Computed values

r2SCAN meta-GGA predicts that PtCuPTe₂ [Cmc2₁] (+2% biaxial strain in the (100) plane) has a mean atomic volume of 22.1 Å3/atom. PET-OMat-S (machine-learned potential) predicts that TaCoSi [P4₂/mmc] has a mean atomic volume of 15.3 Å3/atom. r2SCANh predicts that ZnAc₂O₄ [I4/mmm] (-0.5% biaxial strain in the (001) plane) has a calculated E_gap of 2.04 eV. optB88-vdW gives MnCo₃Ga₂ [P3̄m1] a DOS near E_F (about ±0.4 eV) of 0.644 states/eV per atom, a spin polarization ratio near the Fermi energy of 37.87 % and a largest single-site spin moment (m_max) of 2.870 Bohr magnetons. LAK gives C₅FeO₅ [C2/c] a calculated E_g^dir of 3.884 eV. rVV10 gives Mn₂MoS₂Se₄ [P3m1] a DOS near E_F (about ±0.2 eV) of 0.456 states/eV per atom, a spin polarization ratio near the Fermi energy of 66.97 % and a largest single-site spin moment (m_max) of 1.284 Bohr magnetons. r2SCAN+D3(BJ) gives Ge₂H₄O₂SSe [Pc] (at 2 GPa) a mean atomic volume of 13.1 Å3/atom. DFT-LDA predicts that SrAl₂TiO₆ [R32] (on the lattice of SrAl2ZrO6) (remark: doubtful) has an effective mass of electrons of 1.50 m_e. r2SCAN+rVV10 predicts that PdS₂O₅ [C2/c] (+2.4% biaxial strain in the (010) plane, other dimensions held) has a calculated E_gap of 0.98 eV. rVV10 gives C₅H₁₂N₂S [P2₁/c] a hole conductivity effective mass (directional harmonic mean) of 3.098 m_e. WC predicts that TiZnCd₂ [P4/mmm] (on the lattice of TiZnIn2) has a net magnetization of 0.00 μB per atom. optPBE-vdW predicts that SeTe [C2/m] (+1% biaxial strain in the (001) plane) has a DOS near E_F (about ±0.2 eV) of 0.349 states/eV per atom, a mean Fermi speed of 7.192 10⁵ m/s, a total energy per atom referenced to zero strain of 1.013 meV per atom and a mean biaxial stress (tension positive) of 0.476 GPa.